Task: estimate the DFT-PBEsol result for ZnSnSbBi (space group R3m, No. 160) (remark: without LO-TO splitting).
Answer: highest-frequency Γ mode without LO–TO splitting 183 cm^-1

Task: estimate the EAM (force field) result for Pt4AuCu (space group P4/mmm, No. 123) (remark: without LO-TO splitting).
Answer: highest-frequency Γ mode without LO–TO splitting 217 cm^-1